Simulation summary

Crystal & System & Method & Remark & Result \\
\hline
clean TiN(100) & reaction thiophene → C4H3S* + H* (by C-H scission, with the H going to the surface's N), 1.16 nm² slab cell, gas phase at 10 Pa & transition-state theory on rev-vdW-DF2//r2SCAN+rVV10 & this method missed its lab check on sticking probabilities; its electronic state is in doubt; with estimated vibrations & log10 of the rate constant of the reaction from the adsorbed state in s⁻¹ (250 °C) 0.8 \\
InGaZnO$_4$ (amorphous, low density, 5.24 g/cm³) & Ga atom (bonded to 4 O; 2.91 Å from the defect) at an O vacancy (charge 0; the missing O was bonded to 2 In and 1 Ga; nearest metals In at 1.7 Å, In at 1.8 Å, Ga at 2.2 Å, Ga at 2.9 Å and In at 3.4 Å) & LAK on r2SCAN geometries & such values missed their lab check; a learned potential made the glass; the sign means little, as η is near 1 & quadrupole coupling C_Q of ⁷¹Ga 10.9 MHz \\